{"compound": "In4Sn", "space_group": "C2/m", "method": "r2SCAN meta-GGA", "N(E) within ~0.4 eV of E_F [states/eV per atom]": 0.446}
{"compound": "AgRhCo4Al6", "space_group": "I4/mmm", "method": "AM05", "N(E) within ~0.4 eV of E_F [states/eV per atom]": 0.442}
{"compound": "La2CuAgPt4Zn4", "space_group": "P2/m", "method": "DFT (PBEsol)", "N(E) within ~0.4 eV of E_F [states/eV per atom]": 0.431, "modulus of rigidity (Hill average) [GPa]": 60.66, "Young's modulus (Voigt–Reuss–Hill average) [GPa]": 158.7, "highest Γ-point phonon frequency of the simulation cell [cm⁻¹]": 272.0, "E_mix (ref. LaAgPt2Zn2 and LaCuPt2Zn2, both Cccm) [meV atom⁻¹]": 0.509, "Hill-averaged Poisson ratio": 0.308}
{"compound": "In3N2As", "space_group": "Cm", "method": "HSE06 hybrid DFT", "N(E) within ~0.4 eV of E_F [states/eV per atom]": 0.051}
{"compound": "Cs2ZnCl2F3", "space_group": "Cmmm", "method": "r2SCAN meta-GGA", "N(E) within ~0.4 eV of E_F [states/eV per atom]": 0.335, "highest Γ-point phonon frequency of the simulation cell [cm⁻¹]": 488.9}
{"compound": "YZrSb", "space_group": "I4/mmm", "method": "WC", "N(E) within ~0.4 eV of E_F [states/eV per atom]": 0.888}
{"compound": "Cr4AlInB4", "space_group": "C2/m", "method": "DFT-LDA", "N(E) within ~0.4 eV of E_F [states/eV per atom]": 0.637, "E_mix (ref. Cr2AlB2 and Cr2InB2, both Cmmm) [meV atom⁻¹]": 33.49}
{"compound": "La3Ni2Au2", "space_group": "C2/m", "method": "OFR2", "N(E) within ~0.4 eV of E_F [states/eV per atom]": 0.743}
{"compound": "ordered Ba0.25Ca0.75ZnGe", "space_group": "C2/m", "system": "ε_[001] = -2.4%, uniaxial", "method": "r²SCAN+SOC", "N(E) within ~0.4 eV of E_F [states/eV per atom]": 0.202, "energy relative to the unstrained structure [meV atom⁻¹]": 5.690, "longitudinal stress in uniaxial tension (+) or compression (−) [GPa]": -3.253}
{"compound": "V2CrFe", "space_group": "C2", "method": "DFT (PBEsol)", "N(E) within ~0.4 eV of E_F [states/eV per atom]": 0.994, "highest Γ-point phonon frequency of the simulation cell [cm⁻¹]": 336.9}
{"compound": "BaBi5", "space_group": "C2/m", "method": "DFT (PBEsol)", "N(E) within ~0.4 eV of E_F [states/eV per atom]": 0.529}
{"compound": "Zr3Nb2MoN6", "space_group": "P3m1", "method": "r2SCAN meta-GGA", "N(E) within ~0.4 eV of E_F [states/eV per atom]": 0.386}
{"compound": "SnGeAs2", "space_group": "I-42d", "method": "vdW-DF3-opt1", "N(E) within ~0.4 eV of E_F [states/eV per atom]": 0.344}
{"compound": "V2Cr3", "space_group": "I4/mmm", "method": "DFT (PBEsol)", "N(E) within ~0.4 eV of E_F [states/eV per atom]": 0.751}
{"compound": "Co4Ni3Pt3Cu2", "space_group": "I4/mmm", "method": "r²SCAN+rVV10", "N(E) within ~0.4 eV of E_F [states/eV per atom]": 0.773, "spin polarization near the Fermi level [%]": -59.23, "largest atomic spin magnetic moment [μB]": 2.074, "E_mix (ref. Co2Pt3Cu and Co2Ni3Cu, both P4/mmm) [meV atom⁻¹]": -18.09}
{"compound": "HfTi2C3", "space_group": "P3m1", "method": "DFT (PBEsol)", "N(E) within ~0.4 eV of E_F [states/eV per atom]": 0.128, "modulus of rigidity (Hill average) [GPa]": 75.98, "Young's modulus (Voigt–Reuss–Hill average) [GPa]": 202.2, "c11 [GPa]": 258.4, "c12 [GPa]": 208.1, "c13 [GPa]": 93.96}
{"compound": "TiVSi2C4", "space_group": "Pm", "method": "DFT-LDA", "N(E) within ~0.4 eV of E_F [states/eV per atom]": 0.430, "E_mix (ref. TiSi3C4 and TiV3C4, both Pmm2) [meV atom⁻¹]": 76.13}
{"compound": "Pd9InSb2", "space_group": "P-3m1", "system": "constrained to the Ni9InSb2 lattice", "method": "HSE06 hybrid DFT", "N(E) within ~0.4 eV of E_F [states/eV per atom]": 0.167}
{"compound": "ordered Sr0.25Ca0.75RuP", "space_group": "I4mm", "method": "HSE06 hybrid DFT", "N(E) within ~0.4 eV of E_F [states/eV per atom]": 0.398}
{"compound": "Ba2SnBi", "space_group": "P4/mmm", "method": "DFT (PBEsol)", "N(E) within ~0.4 eV of E_F [states/eV per atom]": 0.538, "highest Γ-point phonon frequency of the simulation cell [cm⁻¹]": 121.6}
{"compound": "Sc2Au2CuAg", "space_group": "I4/mmm", "method": "HISS", "N(E) within ~0.4 eV of E_F [states/eV per atom]": 0.270}
{"compound": "YCoSi", "space_group": "P4/nmm", "method": "r2SCAN meta-GGA", "N(E) within ~0.4 eV of E_F [states/eV per atom]": 0.618, "spin polarization near the Fermi level [%]": 4.78, "largest atomic spin magnetic moment [μB]": 0.121}
{"compound": "TiNb5N6", "space_group": "R32", "method": "DFT-LDA", "N(E) within ~0.4 eV of E_F [states/eV per atom]": 0.337}
{"compound": "AuAg3", "space_group": "Fmmm", "method": "BEEF-vdW", "N(E) within ~0.4 eV of E_F [states/eV per atom]": 0.274}